Simulation summary

ScYS2 [R-3m, rhombohedral] | r²SCAN | heat of formation: -2.18 eV atom⁻¹
ZrMo [Pm-3m] | r²SCAN | heat of formation: 0.12 eV atom⁻¹
Th2Y2SbAs3 [R-3m, rhombohedral] | r²SCAN | atomic volume: 27.2 Å3/atom
PbRhPa [F-43m, cubic] | PET-MAD, quasi-harmonic to first order, on a structure that the potential relaxed and DFT didn't | orientationally averaged coefficient of linear thermal expansion α at room temperature from a machine-learned interatomic potential: 10.4 ppm/°C | average coefficient of linear thermal expansion between 300 and 1000 K from a machine-learned interatomic potential: 10.5 ppm/°C | MLIP-predicted mode-averaged Gruneisen parameter at room temperature: 2.15 | αV KT (300 K, ML potential): 3.59 MPa/K | axial thermal expansivity along a at room temperature using a machine-learned force field: 10.4 ppm/°C | linear thermal expansion coefficient along the b axis at room temperature from a machine-learned potential: 10.4 ppm/°C